Simulation summary

optB88-vdW predicts that K2Ir2Te3Se [Cm] (remark: doubtful: it includes the strain energy of another functional's geometry) has a mixing energy relative to KIrTe2 and KIrSe2 in the R-3m structure of 13.96 meV atom⁻¹.

PBEsol predicts that KIrTeSe [C2/m] has a mixing energy relative to KIrTe2 and KIrSe2 in the R-3m structure of 28.62 meV atom⁻¹.